DFT results

| Compound | Case | Method | Remark | Scissile Ru–F bond distance [Å] | Mayer bond order for the ruthenium–fluorine bond that undergoes cleavage in the reaction | Scissile Al–Cl bond distance [Å] | Mayer bond order for the aluminum–chlorine bond that undergoes cleavage in the reaction | Ruthenium–chlorine distance for the bond that the reaction forms [Å] | Mayer bond order of the Ru–Cl bond formed in the reaction |
|---|---|---|---|---|---|---|---|---|---|
| intermediate in the gas-phase exchange of ligands between RuF5 and AlCl3 to give RuClF4 and AlCl2F | quartet, with both the old and the new bonds, off the path | ωB97X-D3(BJ) | spin-contaminated | 2.03 | 0.38 | 2.28 | 0.62 | 2.37 | 0.74 |